Q: What does r²SCAN give for an interfacial O-vacancy–NH complex at the orthorhombic Hf0.5Zr0.5O2(100)/amorphous SiO2 interface (in o-Hf0.5Zr0.5O2, 0.3 Å away from interface 1) (remark: one site in one model; not checked against measurements)?
A: The passivation reaction energy (negative if exothermic) exchanging atoms with N2 molecules and H2 molecules (Fermi level at mid-gap of orthorhombic Hf0.5Zr0.5O2) is -1.28 eV and the passivation reaction energy (negative if exothermic) from NH3, releasing H2 (Fermi level at mid-gap of orthorhombic Hf0.5Zr0.5O2) is -0.29 eV.

Q: What does ωB97M-V//ωB97X-D3(BJ) give for the gas-phase dissociation NbF4(NEtMe)⁻ → NbF4 + NEtMe⁻ (remark: not checked against measurements)?
A: The dissociation energy at 0 K is 4.11 eV.

Task: estimate the r2SCAN+rVV10 result for a surface C atom (bonded to H and 3 Si; level with the adsorbate-free surface's top heavy atom) beside reacted EtOH (split into C2H5O (on Si) and H (on C)) on bare 4H-SiC(11-20) (coverage 0.93 per nm²) (remark: other products may be lower).
Answer: bond length C-H 1.09 Å, shortest bond length C-Si 1.82 Å and longest bond length C-Si 1.99 Å

Q: What does HSE give for Y on Ga's site in luzonite Ga3AlAs4 (space group P-43m) (an ordered alloy)?
A: The only stable charge is 0.00 e.

Q: What does HSE give for C on O's site next to interstitial H in HfZrO4 (space group Pc) (on the O site with 2 Hf + 2 Zr neighbours at a mean 2.19 Å, net spin 1 μB at charge 0 and 0 μB at charge -1, in a metastable form at charge 0) (remark: one charge is never the lowest (negative U); the host also self-traps holes; such values missed their lab check)?
A: The emission width at 0 K (hole capture at charge -1) is 0.49 eV.

Task: estimate the r2SCAN+rVV10 result for an orthorhombic (Pca2_1) ZrO2(001) ferroelectric capacitor with Cr(110) electrodes at zero bias (8 cation planes thick, bcc Cr strained to fit the film, abrupt single-domain model, polarization counted from cubic fluorite, at the interface that the polarization points toward) (remark: not checked against measurements).
Answer: areal density of contacts from the film's O to the electrode's Cr 16.3 per nm², shortest length of contacts from the film's O to the electrode's Cr 1.92 Å, mean length of contacts from the film's O to the electrode's Cr 2.06 Å, areal density of contacts from the film's Zr to the electrode's Cr 40.0 per nm², shortest length of contacts from the film's Zr to the electrode's Cr 2.62 Å and mean length of contacts from the film's Zr to the electrode's Cr 3.16 Å

Task: estimate the PBEsol ΔSCF on r2SCAN+rVV10 geometries result for an F atom (in F4Mo; bonded to Mo; F-Mo 1.80 Å) of reacted MoF6 (split into F4Mo (on Hf and O) and 2 × F (on Hf)) on clean m-HfO2(001) (at a coverage of 0.95/nm²) (remark: not checked against measurements; the surface is metastable, as it has a lower form; other products may be lower; less sure, as electrons probably drifted into a level that the hole pulls down).
Answer: core-level F 1s binding-energy shift (relative to F bonded to Mo in gaseous MoF6) -1.39 eV

Q: What does rev-vdW-DF2 give for N/ZrSi2(021) (Si-terminated surface) (axes c < a < b, the most weakly bound atom of an adsorbed layer of 9.8 N atoms/nm² (6 per cell), with the others left on the surface, most stable site) (remark: the layer reconstructs the surface, and other reconstructions may be lower)?
A: The largest displacement of a host atom (in the cell, from all its N atoms together) is 1.22 Å and the strain energy of the host lattice (in the cell, from all its N atoms together) is 5.06 eV.